Simulation summary

* free-standing (101) slab of tetragonal (P42/nmc) HfO₂ with 8 cation layers, both surfaces with 4 × (2 F in place of one O) per 45 Å² cell each, indexed to a 3.6 Å × 3.6 Å × 5.2 Å cell: r2SCAN+rVV10 (remark: not checked against measurements) bulk energy difference ΔE, parent phase minus monoclinic (P21/c) phase 127.8 meV per cation
* Pca2_1 Hf₀.₅Zr₀.₅O₂ (011) slab in vacuum (8 cation layers), polar c axis, alternating Hf and Zr planes, relaxed in-plane lattice parameters, as-cut areas used, clean surfaces labeled by the as-cut polarization: one-shot HSE06 on r2SCAN+rVV10 orbitals and geometries (remark: not checked against measurements) bulk energy difference ΔE, parent phase minus monoclinic (P21/c) phase 66.1 meV per cation
* Pca2_1 ZrO₂ (101) slab in vacuum (8 cation layers), polar axis: c, cell: 1x2 (74 Å²), positive face: F⁻ added, negative face: F replaces O, 1 of each per cell: LDA on r2SCAN+rVV10 geometries (remark: not checked against measurements) bulk energy difference ΔE, parent phase minus monoclinic (P21/c) phase 40.1 meV per cation, difference in vacuum energy level, positively poled face minus negatively poled face -0.12 eV